Simulation summary

Formula; Symmetry; System; Functional; Remark; Result
monoclinic hafnia; P2₁/c, #14; Nb_Hf center, net magnetization 0 μB (q = +1), 1 μB (q = 0); HSE; such barriers missed their lab check, and real ones can be far lower; Marcus-theory energy barrier to electron capture, initial charge +1 0.29 eV
silicon (Si); -; Ga_Si-Pt_Si complex, net magnetization 0 μB (q = +1), 1 μB (q = 0); DD-r²SCAN; such barriers missed their lab check, and real ones can be far lower; "Marcus-theory energy barrier to electron capture, initial charge +1 0.69 eV; non-radiative hole-capture barrier by Marcus theory, starting from charge state 0 0.16 eV"
β-Si3N4; P63/m; Re on Si's site, net spin 0 μB at charge -1 and 1 μB at charge -2, in a metastable form at charge -2; DD-r²SCAN; "one charge is never the lowest (negative U); such barriers missed their lab check, and real ones can be far lower"; Marcus-theory energy barrier to electron capture, initial charge -1 0.06 eV
4H-silicon carbide; -; Be_C center, at the k site of C, total magnetic moment 1 μ_B for q = +3 and 0 μ_B for q = +2; HSE; "it has rearranged away from the named sites; such barriers missed their lab check, and real ones can be far lower"; "Marcus-theory energy barrier to electron capture, initial charge +3 1.07 eV; classical hole capture barrier at charge +2 from the configuration coordinate diagram 0.01 eV; non-radiative hole-capture barrier by Marcus theory, starting from charge state +2 0.00 eV"
alpha-quartz silica; -; Ir_Si center, M_tot = 3 μ_B at q = 0, M_tot = 2 μ_B at q = -1, metastable state at q = -1; HSE; such barriers missed their lab check, and real ones can be far lower; Marcus-theory energy barrier to electron capture, initial charge 0 1.40 eV
gallium nitride (GaN); -; Ge_N center, M_tot = 3 μ_B at q = +2, M_tot = 2 μ_B at q = +1, metastable state at q = +1; DD-r²SCAN; "the carrier changes its orbital on the way; such barriers missed their lab check, and real ones can be far lower"; "Marcus-theory energy barrier to electron capture, initial charge +2 1.97 eV; classical hole capture barrier at charge +1 from the configuration coordinate diagram 0.15 eV; non-radiative hole-capture barrier by Marcus theory, starting from charge state +1 0.11 eV"